DFT results

an O vacancy near the interface of amorphous HfO2 on amorphous InGaZn4O7, 0.9 Å into the amorphous InGaZn4O7 from interface 2, at a site bonded to 1 Hf + 1 In + 2 Zn; HSE (remark: one site in one model; the glass itself may hold the carrier; this method missed its lab check; includes rebonding); vertical level above valence band of amorphous InGaZn4O7 (charge +1 to 0) 2.73 eV; relaxation energy after the vertical transition (charge +1 to 0) 1.02 eV; vertical level above valence band of amorphous InGaZn4O7 (charge 0 to +1) 0.69 eV; relaxation energy after the vertical transition (charge 0 to +1) 1.02 eV; mass-weighted displacement ΔQ between the charge states (+1/0) 4.9 amu^½ Å
a-Al₂O₃/a-InGaZn₄O₇ interface with a nearby oxygen vacancy, distance to interface 2 = 6.7 Å, in a-InGaZn₄O₇, nearest neighbors 1 × Ga, 1 × In, 1 × Zn; HSE (remark: one site in one model; a metastable level; the glass itself may hold the carrier; this method missed its lab check; includes rebonding); vertical level above valence band of amorphous InGaZn4O7 (charge +1 to 0) 2.82 eV; relaxation energy after the vertical transition (charge +1 to 0) 1.26 eV; vertical level above valence band of amorphous InGaZn4O7 (charge 0 to +1) 0.13 eV; relaxation energy after the vertical transition (charge 0 to +1) 1.43 eV; mass-weighted displacement ΔQ between the charge states (+1/0) 17.3 amu^½ Å